compound & symmetry & case & method & result \\
\hline
copper indium sulfide (CuIn5S8) & #166 & - & HSEsol & net magnetization 0.0 μ_B/atom \\
(103)-oriented intermetallic Pd2Cu10AgAu11 surface & #99 & - & r2SCAN & E_surf 1.2 J/m² \\
ordered Ga0.25Al0.75N & #31 & carbon-for-nitrogen substitution & the study of a defect (r2SCAN, along one configuration coordinate) & acceptor emission bandwidth at RT 0.55 eV; defect electron-phonon coupling strength (Huang-Rhys S) 8.6 \\
Ba3BeO3(O2) & #28 & - & PBEsol & net magnetization 0.0 μ_B/atom \\